Cu6Sn [No. 166], +2.25% isotropic strain within the (10-10) plane by DFT (r2SCAN) → V/N 13 Å³ per atom
Ir4N [No. 221] by MACE-MPA-0 (machine-learned potential) → V/N 13 Å³ per atom
ordered Hf0.75Zr0.25O2 [No. 166], at p = 10 GPa by DFT (r2SCAN) → V/N 10 Å³ per atom
CaAl2Te4 [No. 97] by DFT (PBEsol) → V/N 30 Å³ per atom